Computed values

| Crystal | Space group | Theory | Remark | Energy of mixing from Pt3Ge2 and Pt3Si2 in the Cmcm structure [meV/atom] |
|---|---|---|---|---|
| monoclinic ordered Pt3Si1.5Ge0.5 | C2/m | DFT (r2SCAN) | doubtful: it includes the strain energy of another functional's geometry | -5.161 |